DFT results

## W (space group Im-3m, #229), Al randomly substituted for W, concentration of 3.0 per 100 host sites
PBEsol results
calculated density: 19.2 g/cm³
ΔV/V0 vs. the defect-free crystal with equal site count (uncertainty ≥ 0.5 percentage points): -0.2 %

## wurtzite AlN with 4.17% Ca and 4.17% Zr on the cation sublattice, no applied stress, one SQS realization with cell contents Al44Ca2Zr2N48
r²SCAN+rVV10 results
theoretical density: 3.400 g/cm³
effective polar phonon frequency perpendicular to c: 647 cm⁻¹
effective polar phonon frequency along the c axis: 571 cm⁻¹

## polar orthorhombic (Pca21) HfO2 with Ca on 3.12% of the cation sites and compensating vacancies on 1.56% of the O sites, (001) film at +1% biaxial strain, one quasi-random Hf31CaO63 cell
r²SCAN+rVV10 results
theoretical density: 10.122 g/cm³
effective polar phonon frequency: 296 cm⁻¹

## wurtzite-phase Al0.67Sc0.33N in which arsenic occupies 2.08% of the anion positions, no applied stress, one SQS realization with cell contents Al32Sc16N47As
r²SCAN+rVV10 results
theoretical density: 3.430 g/cm³
effective polar phonon frequency perpendicular to c: 601 cm⁻¹
effective polar phonon frequency along the c axis: 482 cm⁻¹